[r2SCAN] L10 TaIr: crystal density = 19.57 g/cc, mean nearest-neighbor separation = 2.796 Å, lattice parameter along the a axis = 2.869 Å, cell parameter along the c axis = 3.848 Å, mean distance d_avg of the 12 nearest atoms from the Ta site = 2.820 Å
[r2SCAN] ZnPb3Te4 (P-43m, cubic) (remark: doubtful: the gap is so narrow that the bands may be crossed or inverted): calculated bandgap = 0.04 eV
[HSE12s] Fr3ScF6 (I4/m, tetragonal), constrained to the Fr3LuF6 lattice: calculated minimum vertical band gap = 8.121 eV
[LDA] ZrTaAg (P4/nmm): density of states N(E) averaged over approximately E_F ± 0.2 eV = 0.894 states/eV per atom
[PET-MAD-S 1.6 (machine-learned potential)] Sn5Ge2Si3 (R3m, rhombohedral), under 3 GPa (remark: without LO-TO splitting): highest phonon wavenumber at q = 0 (without LO–TO splitting) = 410 cm⁻¹
[r2SCAN] MoNi (Pmma, orthorhombic): V/N = 12.9 Å^3/atom
[rev-vdW-DF2] rock-salt niobium carbide, +1.8% shear deformation between [110] and [001]: density of states N(E) averaged over approximately E_F ± 0.2 eV = 0.371 states/eV per atom, mean Fermi speed = 7.944 10⁵ m/s, strain energy = 1.805 meV atom⁻¹, shear stress σ_s = 2.931 GPa
[HSE06] cadmium tin phosphide chalcopyrite, +4.5% shear deformation between [001] and [100]: calculated bandgap = 1.02 eV [measured: unstrained CdSnP2 (I-42d): band gap = 1.16 eV (300 K, reflectance spectra)]
[r2SCAN] YMo2Si2C (P4/mmm, tetragonal): room-temperature resistivity = 59.0 μΩ cm
[rVV10] WOI4 (I4/m): frequency of the lowest Γ-point optical mode (negative values denote imaginary frequencies) = 50.66 cm⁻¹
[HSE06] MgSrCu2 (P63/mmc, hexagonal), constrained to the MgLaCu2 lattice: calculated bandgap = 0.00 eV
[HISS+SOC] Ba2CaZn (Cmm2, orthorhombic): density of states N(E) averaged over approximately E_F ± 0.4 eV = 0.985 states/eV per atom
[rSCAN] MgPtRhIn (F-43m): density of states N(E) averaged over approximately E_F ± 0.2 eV = 0.524 states/eV per atom, mean Fermi speed = 4.919 10⁵ m/s
[PBEsol] Ti3Ga (Pmmn): density of states N(E) averaged over approximately E_F ± 0.2 eV = 0.902 states/eV per atom
[optB88-vdW] Ge2S3Se (P-3m1, trigonal): calculated minimum vertical band gap = 0.511 eV
[DSH+SOC] Ba2BeN2 (I4/mmm, tetragonal): calculated bandgap = 2.13 eV
[r2SCAN] strontium oxide (SrO) (P42/mnm, tetragonal): calculated minimum vertical band gap = 2.674 eV [measured: SrO (phase not stated): smallest direct gap = 5.79 eV (2 K, at X)]
[r2SCAN] Cs3KRb2Au3I3 (Cm) (remark: doubtful): directionally averaged hole effective mass (harmonic mean) = 6.764 m_0
[r2SCAN] indium vanadate (InVO4) (I41/amd, tetragonal): average ε_∞ = 4.445, static refractive index n(0) averaged over directions = 2.108, optical birefringence (extraordinary minus ordinary) = 0.137
[TM] BeCd5Se2Te4 (P3m1, trigonal): effective mass of electrons = 0.11 m_0
[r2SCAN+D3(BJ)-ATM] Sc7InO12 (Pm, monoclinic): effective mass of electrons = 1.28 m_0
[r2SCAN-L] Au4Sn (I4/m, tetragonal): density of states N(E) averaged over approximately E_F ± 0.4 eV = 0.320 states/eV per atom
[PBEsol] Ag2H6As2IBr (Pm, monoclinic): V/N = 18.0 Å^3/atom
[r2SCAN0] chalcopyrite copper gallium sulfide, +1.5% biaxial strain parallel to (001): calculated minimum vertical band gap = 3.057 eV [measured: unstrained CuGaS2 (chalcopyrite, I-42d): band gap = 2.5 eV]